First-principles data

trigonal Mo3Se4Te2 in P3m1, No. 156, at 3 GPa; HSE06+D3; lattice parameter a: 3.299 Å; c: 19.91 Å; ρ: 7.599 g/cc; mean NN distance: 2.559 Å; distance from tellurium to the closest atom in its first coordination shell: 2.660 Å; longest center-to-vertex distance in the Te coordination polyhedron: 2.661 Å
trigonal MnRaTeO6 in P312, No. 149, at 4 GPa; GGA-PBEsol; lattice parameter a: 5.086 Å; c: 5.809 Å; ρ: 6.438 g/cc; mean NN distance: 1.984 Å; distance from radium to the closest atom in its first coordination shell: 2.681 Å; longest center-to-vertex distance in the Ra coordination polyhedron: 2.681 Å
hexagonal LuTe in P6_3/mmc, No. 194; r2SCAN meta-GGA; lattice parameter a: 4.182 Å; c: 14.47 Å; ρ: 9.174 g/cc; mean NN distance: 2.996 Å
PtSeO4 in Cmcm; HSE06 hybrid DFT; lattice parameter a: 6.511 Å; cell parameter along the b axis: 6.905 Å; c: 6.362 Å; ρ: 7.850 g/cc; mean NN distance: 1.844 Å; distance from oxygen to the closest atom in its first coordination shell: 1.682 Å